r²SCAN+rVV10 predicts that DyTlTe$_{2}$ (R$\bar{3}$m, #166) has a mean net atomic charge of Tl from Bader analysis of 0.50 e, a mean net atomic charge of Dy from Bader analysis of 1.77 e and a mean net atomic charge of Te from Bader analysis of -1.13 e.